| Formula | Symmetry | Method | Remark | Effective mass of electrons [m0] |
|---|---|---|---|---|
| Cs2PbGeI6 | P4/m | revPBE+D3(BJ) | - | 0.17 |
| SnSiO4 | C2 | RPBE+D3 | - | 0.65 |
| K8SeS3 | Pm-3m | GGA-PBE | - | 0.35 |
| BiSbSTe2 | R3m | PBE+D3(BJ) | - | 0.24 |
| SnGe2N4 | P2_1/m | GGA-PBEsol | - | 0.19 |
| SiGe3N4O2 | P1 | mBJ | - | 0.43 |
| ZnCdHfSnO6 | R3 | AM05 | - | 0.28 |
| TiGeSi2N4O2 | P1 | r2SCAN+rVV10 | doubtful | 1.56 |